DFT results

Sr2CaTi2O7 in I4mm (+1.5% shear deformation between [001] and [110]) was studied in rigid-ion Morse (force field), where its E_strain equals 0.586 meV/atom and its tangential stress equals 0.986 GPa.

Within DFT-PBE, ZnHgS2 in P-4m2 (+0.75% uniaxial deformation along [100]) is found to have an E_strain of 0.252 meV/atom and an axial stress under uniaxial loading (tensile positive) of 0.430 GPa.

D022 TiAl3 (-0.8% uniaxial deformation along [110]) was studied in EAM (force field) (remark: doubtful: it relaxed to a cell whose proportions differ from the given one's by over 8%), where its E_strain equals 0.238 meV/atom and its axial stress under uniaxial loading (tensile positive) equals -0.578 GPa.

TaNb2Ru3 in P4/mmm (-3.6% biaxial strain in the (100) plane) was studied in SevenNet-0 (machine-learned potential), where its E_strain equals 1.994 meV/atom and its direction-averaged in-plane stress σ_ip (positive for tension) equals -0.611 GPa.

Pb2ZrTiO6 in Pmm2 (-0.5% biaxial strain parallel to (001)) was studied in MACE-MPA-0 (machine-learned potential) (remark: doubtful: it relaxed to a cell whose proportions differ from the given one's by over 8%), where its E_strain equals 0.137 meV/atom and its direction-averaged in-plane stress σ_ip (positive for tension) equals -0.296 GPa.

Hf4ZrC5 in R-3m (ε_biax = +2% in the (0001) plane, all other strains zero) was studied in PET-OMat-S (machine-learned potential), where its E_strain equals 17.28 meV/atom and its direction-averaged in-plane stress σ_ip (positive for tension) equals 10.58 GPa.

Within DFT-PBEsol, Al2AsSb in R3m (+1% uniaxial deformation along [11-20]) is found to have an E_strain of 0.678 meV/atom and an axial stress under uniaxial loading (tensile positive) of 0.852 GPa.

orthorhombic ZnGeN2 in Pna21 (-0.5% biaxial strain in the (001) plane) was studied in DFT-PBE, where its E_strain equals 0.856 meV/atom and its direction-averaged in-plane stress σ_ip (positive for tension) equals -1.897 GPa.

Y2HfTiO7 in Cm (-3% biaxial strain parallel to (010)) was studied in SevenNet-l3i5+D3(BJ) (machine-learned potential), where its E_strain equals 13.16 meV/atom and its direction-averaged in-plane stress σ_ip (positive for tension) equals -4.495 GPa.

Within PET-MAD-S 1.6 (machine-learned potential), InGaAl2O6 in Cm (+1% biaxial strain parallel to (001)) is found to have an E_strain of 0.816 meV/atom and a direction-averaged in-plane stress σ_ip (positive for tension) of 1.179 GPa.

Within revPBE, wurtzite InSb in P63mc (+3.6% uniaxial strain along [11-20]) is found to have an E_strain of 6.663 meV/atom and an axial stress under uniaxial loading (tensile positive) of 1.615 GPa.

Within PBE+D3(BJ), BiSbTe3 in R3m (-1.5% uniaxial deformation along [11-20]) is found to have an E_strain of 1.289 meV/atom and an axial stress under uniaxial loading (tensile positive) of -0.776 GPa.